First-principles data

According to r²SCAN + spin-orbit coupling, electrons in Ag2CdSiSe2S2 (C2) has a Seebeck coefficient at 600 K (doping 1e+18 per cm³) of -364 μV/K, a Seebeck coefficient at 600 K (doping 1e+19 per cm³) of -180 μV/K and a Seebeck coefficient at 600 K (doping 1e+20 per cm³) of -58 μV/K.
At the HSE06 + spin-orbit coupling level, holes in AgCuTiTe3 (C2/m) shows a Seebeck coefficient at 600 K (doping 1e+18 per cm³) of 216 μV/K, a Seebeck coefficient at 600 K (doping 1e+19 per cm³) of 383 μV/K, a Seebeck coefficient at 600 K (doping 1e+20 per cm³) of 213 μV/K and a Seebeck coefficient at 600 K (doping 1e+21 per cm³) of 68 μV/K.
According to r²SCAN + spin-orbit coupling, electron transport in tetragonal SrPdF$_4$ (I4/mcm) has a Seebeck coefficient at 600 K (doping 1e+18 per cm³) of -753 μV/K, a Seebeck coefficient at 600 K (doping 1e+19 per cm³) of -555 μV/K, a Seebeck coefficient at 600 K (doping 1e+20 per cm³) of -358 μV/K and a Seebeck coefficient at 600 K (doping 1e+21 per cm³) of -171 μV/K.
At the r²SCAN + spin-orbit coupling level, free holes in shannonite (Pb$_2$O(CO$_3$)) shows a Seebeck coefficient at 600 K (doping 1e+18 per cm³) of 727 μV/K, a Seebeck coefficient at 600 K (doping 1e+19 per cm³) of 529 μV/K, a Seebeck coefficient at 600 K (doping 1e+20 per cm³) of 331 μV/K and a Seebeck coefficient at 600 K (doping 1e+21 per cm³) of 143 μV/K.
At the HSE06 + spin-orbit coupling level, free holes in orthorhombic Sr$_3$In$_5$ (Cmcm) shows a Seebeck coefficient at 600 K (doping 1e+18 per cm³) of 12 μV/K, a Seebeck coefficient at 600 K (doping 1e+19 per cm³) of 12 μV/K, a Seebeck coefficient at 600 K (doping 1e+20 per cm³) of 11 μV/K and a Seebeck coefficient at 600 K (doping 1e+21 per cm³) of 8 μV/K.
According to HSE06, holes in Pr2O2S (P-3m1) has a Seebeck coefficient at 600 K (doping 1e+18 per cm³) of 696 μV/K, a Seebeck coefficient at 600 K (doping 1e+19 per cm³) of 497 μV/K, a Seebeck coefficient at 600 K (doping 1e+20 per cm³) of 301 μV/K and a Seebeck coefficient at 600 K (doping 1e+21 per cm³) of 117 μV/K.
According to r²SCAN + spin-orbit coupling, holes in Cu2HgSnSe2S2 (Fmm2) (remark: The undoped crystal's own electrons and holes change the coefficient by 10 μV/K or more up to 10¹⁹ per cm³ at 300 K, up to 10²⁰ at 600 K and up to 10²⁰ at 900 K, and the second set's often at heavier doping and lower temperature too. Those values, of which some even have their sign reversed, hang on the gap, and on giving electrons and holes the same relaxation time. r2SCAN usually makes a gap too narrow. HSE06 gives these bands a gap of 0.54 eV) has a Seebeck coefficient at 600 K (doping 1e+18 per cm³) of -57 μV/K, a Seebeck coefficient at 600 K (doping 1e+19 per cm³) of 7 μV/K, a Seebeck coefficient at 600 K (doping 1e+20 per cm³) of 244 μV/K and a Seebeck coefficient at 600 K (doping 1e+21 per cm³) of 122 μV/K.
According to HSE06 + spin-orbit coupling, free holes in rhombohedral RhBO$_3$ (R-3c) has a Seebeck coefficient at 600 K (doping 1e+18 per cm³) of 856 μV/K, a Seebeck coefficient at 600 K (doping 1e+19 per cm³) of 658 μV/K, a Seebeck coefficient at 600 K (doping 1e+20 per cm³) of 460 μV/K and a Seebeck coefficient at 600 K (doping 1e+21 per cm³) of 262 μV/K.